Computed values

- In$_3$GaNAs$_3$ [P3m1]: PET-OMat-S (machine-learned potential) formation enthalpy 0.0 eV/atom
- TiMo$_2$Pt [F$\bar{4}$3m]: DFT-LDA formation enthalpy -0.2 eV/atom
- BaBi$_2$O$_4$ [C2/m], under biaxial strain of -1.2% in the (100) plane: r2SCAN+D3(BJ) energy relative to the unstrained structure 1.253 meV/atom, mean biaxial stress (tension positive) -0.912 GPa
- Mg$_3$Rh$_2$Ni [Cmmm]: r2SCAN meta-GGA total EPC strength λ 0.140, electron mean free path λ (300 K) 19.03 nm
- In$_3$SbP$_2$As$_2$ [Amm2]: DFT-LDA (remark: doubtful: it includes the strain energy of another functional's geometry) formation enthalpy 0.0 eV/atom
- BaMgPtO$_3$ [C2/m]: GGA-PBEsol (remark: doubtful) static relative permittivity 15
- Mg$_2$YAg$_3$ [P4/mmm]: HSE06 hybrid DFT atomic volume 20 Å^3/atom
- Ge$_5$Si$_2$C [P3m1]: SevenNet-0 (machine-learned potential) (remark: without LO-TO splitting) highest optical phonon frequency at Γ 676 1/cm